formula, case, method, remark, Sn–N bond length [Å], minimum adsorbate–substrate bond length d(Sn–O) [Å], maximum Sn–O bond distance to the substrate [Å], vertical position with respect to the top non-H surface atom prior to adsorption [Å]
a-SiO₂ (4.1 OH/nm²), "Sn atom (in C2H6NSn; bonded to N, and to 3 O of the surface) of the adsorbed product of the step O-H* + (O)2Sn(NMe2)2* → (O)3Sn(NMe2)* + HNMe2 (earlier: Sn(NMe2)4 binds at O-H and loses NMe2 as HNMe2, then the grafted group loses NMe2 as HNMe2 to another O-H), coverage 0.69 per nm²", r²SCAN+rVV10, "one small patch, and a learned potential made the glass; the surface is metastable, as it has a lower form; the product may have lower forms", 1.99, 1.98, 2.00, -0.1